DFT results

- CdSnS2 (space group P-4m2): rev-vdW-DF2 mh* (harmonic average over directions) 0.801 m0
- In1 Na1 Se2 (space group R-3m), +1.2% (0001) biaxial strain: DFT (PBEsol) bulk modulus B 39 GPa
- Hf1 N2 W1 (space group P-6m2): SevenNet-0 (machine-learned potential) bulk modulus B 477 GPa
- CsSnAs (space group P63mc): DFT-LDA Debye temperature derived from elastic moduli 188.3 K